DFT results

Task: estimate the HSE06 result for a pair made of a N dopant on an O site and a F dopant on an O site in baddeleyite-type hafnium(IV) oxide (most stable geometry for each charge state) (remark: not checked against measurements).
Answer: relaxation volume (charge 0) 1.9 Å³, slope of the formation energy with tensile biaxial strain in the (001) plane (charge 0) -36 meV/% and slope of the formation energy with tensile strain under uniaxial stress along [100] (charge 0) -24 meV/%

Task: estimate the r2SCAN result for a pair made of a F dopant on a C site and a B dopant on a Si site in 4H-carborundum in P6_3mc (most stable geometry for each charge state) (remark: not checked against measurements).
Answer: relaxation volume (charge +2, Fermi level at the valence band top) -2.3 Å³, relaxation volume (charge +2, Fermi level at the conduction band bottom) -1.6 Å³, slope of the formation energy with tensile biaxial strain in the (001) plane (charge +2, Fermi level at the valence band top) -25 meV/%, slope of the formation energy with tensile strain under uniaxial stress along [100] (charge +2, Fermi level at the valence band top, minimum over orientations) -45 meV/% and slope of the formation energy with tensile strain under uniaxial stress along [100] (charge +2, Fermi level at the valence band top, maximum over orientations) 60 meV/%

Task: estimate the PBEsol result for the Na interstitial in alpha-aluminum(III) oxide (at the energy minimum of the migration path) (remark: not checked against measurements).
Answer: relaxation volume (charge +1, Fermi level at the valence band top) 10.2 Å³ and relaxation volume (charge +1, Fermi level at the conduction band bottom) 18.4 Å³

Task: estimate the HSE06 result for W on a lattice site in elemental silicon (most stable geometry for each charge state).
Answer: relaxation volume (charge 0) 6.5 Å³, slope of the formation energy with tensile biaxial strain in the (001) plane (charge 0) -50 meV/% and slope of the formation energy with tensile strain under uniaxial stress along [110] (charge 0) -23 meV/%

Q: What does HSE06 give for a pair made of a B dopant on a Ga site and a B dopant on a Ga site in gallium mononitride (most stable geometry for each charge state) (remark: not checked against measurements)?
A: The relaxation volume (charge +1, Fermi level at the valence band top) is -19.0 Å³, the relaxation volume (charge +1, Fermi level at the conduction band bottom) is -12.9 Å³, the slope of the formation energy with tensile biaxial strain in the (001) plane (charge +1, Fermi level at the valence band top) is 279 meV/%, the slope of the formation energy with tensile strain under uniaxial stress along [100] (charge +1, Fermi level at the valence band top, minimum over orientations) is 30 meV/% and the slope of the formation energy with tensile strain under uniaxial stress along [100] (charge +1, Fermi level at the valence band top, maximum over orientations) is 168 meV/%.

Q: What does DD-r2SCAN give for a Pb dopant on a Si site in alpha-quartz silicon(IV) oxide (most stable geometry for each charge state) (remark: not checked against measurements)?
A: The relaxation volume (charge 0) is 15.3 Å³, the slope of the formation energy with tensile biaxial strain in the (001) plane (charge 0) is -62 meV/%, the slope of the formation energy with tensile strain under uniaxial stress along [100] (charge 0, minimum over orientations) is -47 meV/% and the slope of the formation energy with tensile strain under uniaxial stress along [100] (charge 0, maximum over orientations) is 15 meV/%.

Q: What does HSE06 give for Al on La's site next to interstitial O in hexagonal La2O3 in P-3m1 (in its lowest form at each charge) (remark: not checked against measurements)?
A: The relaxation volume (charge +1, Fermi level at the valence band top) is 3.3 Å³ and the relaxation volume (charge +1, Fermi level at the conduction band bottom) is 4.2 Å³.

Q: What does HSE06 give for N on O's site next to Si on Ga's site in InGaZnO4 in P2/m (with its cations ordered, in its lowest form at each charge) (remark: not checked against measurements)?
A: The relaxation volume (charge +1, Fermi level at the valence band top) is 0.2 Å³ and the relaxation volume (charge +1, Fermi level at the conduction band bottom) is 3.8 Å³.

Task: estimate the DD-r2SCAN result for a W dopant on an Al site in aluminium nitride (most stable geometry for each charge state) (remark: not checked against measurements).
Answer: relaxation volume (charge +2, Fermi level at the valence band top) 5.5 Å³, relaxation volume (charge +2, Fermi level at the conduction band bottom) 19.5 Å³, slope of the formation energy with tensile biaxial strain in the (001) plane (charge +2, Fermi level at the valence band top) 20 meV/%, slope of the formation energy with tensile strain under uniaxial stress along [100] (charge +2, Fermi level at the valence band top, minimum over orientations) -9 meV/% and slope of the formation energy with tensile strain under uniaxial stress along [100] (charge +2, Fermi level at the valence band top, maximum over orientations) 15 meV/%